Calculated properties

DD-r²SCAN gives P on Si's site next to P on Si's site in α-quartz SiO2 (space group P3221) (net spin 1 μB at charge -1 and 0 μB at charge -2, in a metastable form at charge -1) (remark: one charge is never the lowest (negative U); one vibration describes it poorly; such values missed their lab check) a Huang–Rhys factor in charge state -1, starting from the geometry of charge state -2 of 81, an effective phonon energy ħΩ in charge state -1, along the -1/-2 configuration coordinate of 20 meV, a Huang–Rhys factor in charge state -2, starting from the geometry of charge state -1 of 71, an effective phonon energy ħΩ in charge state -2, along the -1/-2 configuration coordinate of 26 meV and a full width at half maximum of the emission band at 0 K for hole capture at charge -2 of 0.57 eV. rev-vdW-DF2 predicts that the band of the bend of OH bonded to two Hf (mixed with the antisymmetric Hf-O stretch of OH bonded to two Hf; the 3rd highest in wavenumber of 4 such; one mode per cell) at the reacting site after the step O-H* + HfCl4 → O-HfCl3* + HCl on amorphous HfO2 with 6.7 OH/nm² (1.2 nm² cell) (remark: such values missed their lab check in r2SCAN+rVV10; one small patch, and a learned potential made the glass; the product may have lower forms) has a harmonic vibrational wavenumber ν̃ of 593 cm-1.